DFT results

At the ωB97X-D3(BJ) level, the transition state of the gas-phase protolysis MoO2Br2 + CH3CH2OH → MoO2(CH3CH2O)Br + HBr (singlet path) shows a magnitude of the imaginary frequency of 661 cm-1 and a total Hirshfeld charge on the first reactant's atoms of -0.08 e.
According to ωB97X-D3(BJ), the transition state for the gas-phase ligand-exchange reaction Ta(CH3O)2(CH3)3 + Al(CH3)3 → Ta(CH3O)(CH3)4 + Al(CH3O)(CH3)2 (singlet reaction channel) has a magnitude of the imaginary frequency of 91 cm-1 and a total Hirshfeld charge on the first reactant's atoms of 0.13 e.
At the ωB97X-D3(BJ) level, the transition state of the gas-phase protolysis Ni(CH2CHCH2)Cp + CH3C(O)OH → Ni(CH2CHCH2)(CH3C(O)O) + CpH (singlet reaction channel) shows a magnitude of the imaginary frequency of 1492 cm-1 and a total Hirshfeld charge on the first reactant's atoms of 0.07 e.
According to ωB97X-D3(BJ), the transition state of the gas-phase protolysis MoCp2Cl2 + CH3OH → Mo(CH3O)CpCl2 + CpH (singlet reaction channel) (remark: spin-contaminated) has a magnitude of the imaginary frequency of 989 cm-1, a total Hirshfeld charge on the first reactant's atoms of 0.02 e and a magnitude of the net spin population on the first reactant's atoms of 0.01.
According to ωB97X-D3(BJ), the saddle point for the gas-phase RhH(CO)4 + Cl → Rh(CO)4 + HCl abstraction reaction (along the doublet reaction coordinate) has a magnitude of the imaginary frequency of 690 cm-1, a Rh-Cl distance (additional bond between the two reactants) of 2.81 Å, a Rh-Cl Mayer bond order (additional bond between the two reactants) of 0.48, a total Hirshfeld charge on the first reactant's atoms of 0.34 e and a net spin population on the first reactant's atoms of 0.70.
According to ωB97X-D3(BJ), the saddle point for the gas-phase VOCl3 + CH3OH → VO(CH3O)Cl2 + HCl protonolysis reaction (singlet reaction channel) has a magnitude of the imaginary frequency of 747 cm-1 and a total Hirshfeld charge on the first reactant's atoms of -0.09 e.
At the ωB97X-D3(BJ) level, the transition state of the gas-phase protolysis SiBr2I2 + HI → SiBrI3 + HBr (singlet path) shows a magnitude of the imaginary frequency of 422 cm-1, a Br-I distance (additional bond between the two reactants) of 3.31 Å, a Br-I Mayer bond order (additional bond between the two reactants) of 0.12 and a total Hirshfeld charge on the first reactant's atoms of 0.04 e.
According to B3LYP-D4/C-PCM, the fifth transition state in the aqueous cleavage of the Hf-N bond of Hf(NH2)3-NHHf(NH2)3 (a cluster model of a nitrogen-rich nitride of Hf) by H3PO4 (3 further explicit waters, etchant at 1 mol/L, a path on which the metal first binds the new group; at this point: Hf-N breaks) has a magnitude of the imaginary frequency of 49 cm-1.
At the ωB97X-D3(BJ) level, the transition state of the gas-phase abstraction Rh(EtCp)(CO)2 + CH3 → Rh(cyclo[C(CHCH3)CHCHCHCH])(CO)2 + CH4 (along the doublet reaction coordinate) shows a magnitude of the imaginary frequency of 1586 cm-1, a total Hirshfeld charge on the first reactant's atoms of 0.01 e and a net spin population on the first reactant's atoms of 0.45.
According to ωB97X-D3(BJ), the transition state of the gas-phase abstraction CrO2Cl2 + SiH3 → CrO2Cl + SiH3Cl (doublet path) has a magnitude of the imaginary frequency of 924 cm-1, a total Hirshfeld charge on the first reactant's atoms of -0.02 e and a net spin population on the first reactant's atoms of 0.16.
According to ωB97X-D3(BJ), the transition state for the gas-phase ligand-exchange reaction TiBr4 + Ga(CH3)3 → Ti(CH3)Br3 + Ga(CH3)2Br (S = 0 pathway, step 1 of 2) has a magnitude of the imaginary frequency of 20 cm-1, a Ti-Ga distance (additional bond between the two reactants) of 2.69 Å, a Ti-Ga Mayer bond order (additional bond between the two reactants) of 0.24, a Ti-C distance (additional bond between the two reactants) of 2.58 Å, a Ti-C Mayer bond order (additional bond between the two reactants) of 0.39 and a total Hirshfeld charge on the first reactant's atoms of -0.10 e.
At the ωB97X-D3(BJ) level, the transition state of the gas-phase protolysis Ta(N(CH3)2)5 + H2O2 → Ta(N(CH3)2)4(OOH) + HN(CH3)2 (singlet reaction channel) shows a magnitude of the imaginary frequency of 809 cm-1 and a total Hirshfeld charge on the first reactant's atoms of 0.08 e.
According to ωB97X-D3(BJ), the transition state of the gas-phase silylation Ti(CH3)2Cp2 + Si2H6 → Ti(SiH3)(CH3)Cp2 + SiH3CH3 (singlet path) has a magnitude of the imaginary frequency of 72 cm-1 and a total Hirshfeld charge on the first reactant's atoms of 0.56 e.
According to ωB97X-D3(BJ), the transition state of the gas-phase abstraction reaction between RuCl4 and CH3 to give RuCl3 and CH3Cl (S = 3/2) has a magnitude of the imaginary frequency of 446 cm-1, a Ru-C distance (additional bond between the two reactants) of 2.43 Å, a Ru-C Mayer bond order (additional bond between the two reactants) of 0.50, a total Hirshfeld charge on the first reactant's atoms of -0.23 e and a net spin population on the first reactant's atoms of 3.09.
At the ωB97X-D3(BJ) level, the gas-phase Sn(N(CH3)2)4/Si2H6 silylation transition state leading to Sn(N(CH3)2)3(SiH3) + SiH3N(CH3)2 (singlet reaction channel) shows a magnitude of the imaginary frequency of 257 cm-1, a Sn-Si distance (additional bond between the two reactants) of 3.22 Å, a Sn-Si Mayer bond order (additional bond between the two reactants) of 0.14 and a total Hirshfeld charge on the first reactant's atoms of 0.22 e.
According to ωB97X-D3(BJ), the saddle point for the gas-phase SiH2ClF + HF → SiH2F2 + HCl protonolysis reaction (singlet reaction channel) has a magnitude of the imaginary frequency of 240 cm-1 and a total Hirshfeld charge on the first reactant's atoms of -0.11 e.
According to ωB97X-D3(BJ), the transition state for the gas-phase ligand-exchange reaction ReCl5 + SiH(CH3)3 → ReHCl4 + SiCl(CH3)3 (along the triplet reaction coordinate) has a magnitude of the imaginary frequency of 158 cm-1, a Re-Si distance (additional bond between the two reactants) of 3.13 Å, a Re-Si Mayer bond order (additional bond between the two reactants) of 0.19, a total Hirshfeld charge on the first reactant's atoms of -0.21 e and a net spin population on the first reactant's atoms of 2.00.
At the ωB97X-D3(BJ) level, the gas-phase oxidative-addition TS for RhH(CO)3 + HBr → RhH2Br(CO)3 (singlet reaction channel) shows a magnitude of the imaginary frequency of 376 cm-1 and a total Hirshfeld charge on the first reactant's atoms of 0.12 e.
At the ωB97X-D3(BJ) level, the transition state for the gas-phase ligand-exchange reaction SiCl2(CH3)2 + Al(CH3)3 → SiCl(CH3)3 + Al(CH3)2Cl (singlet reaction channel) shows a magnitude of the imaginary frequency of 146 cm-1 and a total Hirshfeld charge on the first reactant's atoms of -0.05 e.
At the B3LYP-D4/C-PCM level, the second transition state in the aqueous cleavage of the Sn-O bond of Sn(CH3)(OH)2-OSn(OH)2CH3 (a cluster model of a tin-oxo resist) by Cl⁻ (3 further explicit waters, etchant at 1 mol/L, a path on which the metal first binds the new group; at this point: Sn-O breaks) shows a magnitude of the imaginary frequency of 76 cm-1.
At the ωB97X-D3(BJ) level, the transition state of the gas-phase ligand exchange Ru(acac)3 + BH3 → RuH(acac)2 + BH2OC(CH3)(CHC(CH3)(O)) (doublet path, step 2 of 2; acac: acetylacetonate) shows a magnitude of the imaginary frequency of 152 cm-1, a Ru-B distance (additional bond between the two reactants) of 2.23 Å, a Ru-B Mayer bond order (additional bond between the two reactants) of 0.43, a Ru-H distance (additional bond between the two reactants) of 1.90 Å, a Ru-H Mayer bond order (additional bond between the two reactants) of 0.25 and a total Hirshfeld charge on the first reactant's atoms of 0.15 e.
At the ωB97X-D3(BJ) level, the transition state of the gas-phase ligand exchange Cu(dmap)2 + Al(CH3)3 → Cu(dmap)(CH3) + Al(dmap)(CH3)2 (doublet path; dmap: 1-dimethylamino-2-propoxide) shows a magnitude of the imaginary frequency of 120 cm-1, a Cu-Al distance (additional bond between the two reactants) of 2.45 Å, a Cu-Al Mayer bond order (additional bond between the two reactants) of 0.21, a Cu-C distance (additional bond between the two reactants) of 2.60 Å, a Cu-C Mayer bond order (additional bond between the two reactants) of 0.18 and a total Hirshfeld charge on the first reactant's atoms of 0.26 e.
At the ωB97X-D3(BJ) level, the transition state of the gas-phase oxidative addition Mo(C6H6)(CO)2 + H2O → MoH(C6H6)(OH)(CO)2 (singlet path) shows a magnitude of the imaginary frequency of 1180 cm-1, a C-H distance (additional bond between the two reactants) of 1.65 Å, a C-H Mayer bond order (additional bond between the two reactants) of 0.23 and a total Hirshfeld charge on the first reactant's atoms of 0.19 e.
At the ωB97X-D3(BJ) level, the transition state of the gas-phase addition RuOF4 + HF → Ru(OH)F5 (singlet path) (remark: spin-contaminated) shows a magnitude of the imaginary frequency of 1211 cm-1, a total Hirshfeld charge on the first reactant's atoms of 0.04 e and a magnitude of the net spin population on the first reactant's atoms of 0.02.